With HSE06, we obtain for calcium tin oxide (Ca2SnO4) [Pbam] a theoretical energy band gap of 4.53 eV. Experimentally, Ca2SnO4 (Pbam) has a band gap of 5.05 eV.

Calculations on intermetallic Ag2AuCu5 [Cmmm] with PBEsol+D3(BJ) yield an average DOS within approximately ±0.4 eV of the Fermi level of 0.276 states/eV per atom.